Calculated properties

Formula  Space group  System  Theory  Result
Pd9AlSn2  P4/mmm  -  PBEsol  density of states within about 0.4 eV of the Fermi level 0.590 states/eV per atom
uranium palladium antimonide (UPdSb₂)  #129  (001)-plane biaxial strain: +1%  HSE12s  density of states within about 0.4 eV of the Fermi level 0.379 states/eV per atom; largest spin moment on one atom 2.011 μB